Crystal, Symmetry, Case, Theory, Remark, Result
InGa4Al, C2/m, -, DFT-r2SCAN, -, mean atomic volume 20.0 Å3/atom
Fe2Pt3, Fdd2, "(010) slab, film 12.9 angstroms in thickness", BLYP, "doubtful: the cells may differ in a second way, such as a distortion that only some of them made, so their differences needn't come from the stated change", electron work function 4.03 eV
Ba2ZnIn, Fm-3m, "(110) slab, film 14.5 angstroms in thickness", DFT-PBEsol, -, density of states N(E) averaged over approximately EF ± 0.2 eV 0.886 states/eV per atom
NiCu5, P-3m1, "(10-10) slab, film 8.7 angstroms in thickness", r²SCAN+rVV10, -, magnetic moment per atom 0.08 μB per atom